DFT results

Calculations on the initial uptake of Si2H6 with no inhibitor on Si0.5Ge0.5(100)-(2×1), with one Cl on each dimer atom versus amorphous SiO2 with 4.1 OH per nm² (precursor pressure at the surface 10 Pa) with transition-state theory on rev-vdW-DF2//r²SCAN+rVV10 (no better than guessing on published processes) (remark: this method missed its lab check on sticking probabilities; first steps on ideal surfaces, not a film's selectivity; one patch of a glass that a learned potential made; the limits are for a further step that takes 1 s or no time; the slab has a lower form; this approach missed its lab check on selectivity; uptake on Cl-terminated SiGe may be too low) yield a lower limit of log10 of the uptake-rate selectivity for Cl-terminated SiGe over SiO2 at 400 °C of -2.8, a lower limit of log10 of the uptake-rate selectivity for Cl-terminated SiGe over SiO2 at 500 °C of -2.3, a lower limit of log10 of the uptake-rate selectivity for Cl-terminated SiGe over SiO2 at 600 °C of -1.9, an upper bound on log10 of the uptake rate ratio of Cl-terminated SiGe to SiO2 at 400 °C of -0.5, an upper bound on log10 of the uptake rate ratio of Cl-terminated SiGe to SiO2 at 500 °C of -0.3 and an upper bound on log10 of the uptake rate ratio of Cl-terminated SiGe to SiO2 at 600 °C of -0.2.